Simulation summary

We ran DFT-LDA on ZrCoBi (F-43m, cubic) and found that its formation energy is -0.5 eV per atom. When BiSbAs2O10 (P-1, triclinic) is calculated with DFT (PBE), the formation energy is -1.1 eV per atom. When K2SnWO6 (Fm-3m, cubic) is calculated with LAK, the formation energy is -2.3 eV per atom. We ran DFT-LDA on TaVN2 (P-6, hexagonal) (remark: doubtful: it includes the strain energy of another functional's geometry) and found that its formation energy is -1.4 eV per atom. When PbGeSi14 (P-42m, tetragonal) is calculated with MACE-MPA-0 (machine-learned potential), the formation energy is 0.1 eV per atom. We ran PBE+D3(BJ) on W3MoSe8 (Pm) and found that its formation energy is -0.5 eV per atom. We ran PET-OMAD-S (machine-learned potential) on Ge4SiC3 (P3m1) and found that its formation energy is 0.4 eV per atom. In experiments on GeO2 (phase not stated), the formation enthalpy is -536.8 kJ/mol, or -1.855 eV/atom (298 K). When ideal beta-cristobalite GeO2 (Fd-3m) is calculated with r2SCAN+D3(BJ) (remark: doubtful: it includes the strain energy of another functional's geometry), the formation energy is -1.6 eV per atom. We ran DFT-LDA on SnMoSeTe3 (P3m1, trigonal) (remark: doubtful: it includes the strain energy of another functional's geometry) and found that its formation energy is -0.1 eV per atom. We ran DFT (PBE) on ZrCuSn2 (P4/nmm, tetragonal) and found that its formation energy is -0.3 eV per atom. Experiment gives SrZrO3 (Pnma) a formation enthalpy of -1778.2 kJ/mol, or -3.686 eV/atom (298 K). When cubic perovskite SrZrO3 is calculated with LAK, the formation energy is -3.6 eV per atom. We ran DFT-LDA on cubic perovskite CaNbO3 and found that its formation energy is -3.0 eV per atom. When Mo4Se7Te (Cm, monoclinic) is calculated with rev-vdW-DF2, the formation energy is -0.6 eV per atom. When NbCoAl2 (I-4m2, tetragonal) is calculated with revPBE, the formation energy is -0.2 eV per atom. We ran PW91 on HfTaNbSi6 (P2, monoclinic) (remark: doubtful: it includes the strain energy of another functional's geometry) and found that its formation energy is -0.5 eV per atom. We ran DFT (PBEsol) on Cs2SnPbI6 (P4/m, tetragonal) and found that its formation energy is -1.2 eV per atom. We ran DFT (PBEsol) on IrMoO5 (Amm2, orthorhombic) and found that its formation energy is -1.4 eV per atom. When Fe2AsBr (P-6m2) is calculated with rev-vdW-DF2 (remark: doubtful: it includes the strain energy of another functional's geometry), the formation energy is 0.0 eV per atom. When HgGaS2 (P-6m2, hexagonal) is calculated with r2SCAN+D3(BJ)-ATM+SOC, the formation energy is -0.3 eV per atom. We ran PET-OMAD-S (machine-learned potential) on Nb4Zr2C3 (C2/m) and found that its formation energy is -0.6 eV per atom. When CrMoO6 (P4/mmm, tetragonal) is calculated with DFT (PBE), the formation energy is -1.5 eV per atom. We ran optB86b-vdW on GeVCSn (Pmm2, orthorhombic) (remark: doubtful: it includes the strain energy of another functional's geometry) and found that its formation energy is 0.5 eV per atom. When Ca3AsCl3 (Pm-3m, cubic) is calculated with PET-MAD-S 1.6 (machine-learned potential), the formation energy is -2.3 eV per atom. We ran MS2 on HfTiN2 (P4/mmm, tetragonal) (remark: doubtful: it includes the strain energy of another functional's geometry) and found that its formation energy is -1.8 eV per atom. We ran DFT-LDA on NbReS2Se2 (P-6m2, hexagonal) and found that its formation energy is -0.7 eV per atom. When Sr3FeSi5O14 (P1, triclinic) is calculated with PBE+U, the formation energy is -3.2 eV per atom. We ran revPBE on PtNiSi (P63/mmc) and found that its formation energy is -0.5 eV per atom. When W2Mo2Ge3Si5 (Pm, monoclinic) is calculated with DFT-LDA (remark: doubtful: it includes the strain energy of another functional's geometry), the formation energy is -0.3 eV per atom. When Ba2BiNbO6 (Pmm2, orthorhombic) is calculated with rVV10, the formation energy is -2.6 eV per atom. When SnSi2CGe2 (I-4m2, tetragonal) is calculated with DFT (PBE) (remark: doubtful: it includes the strain energy of another functional's geometry), the formation energy is 0.5 eV per atom. When Pt2AgIn (P4/mmm, tetragonal) is calculated with DFT (PBEsol), the formation energy is -0.3 eV per atom. We ran DFT-LDA on Cd2SSe (C2, monoclinic) and found that its formation energy is -0.6 eV per atom.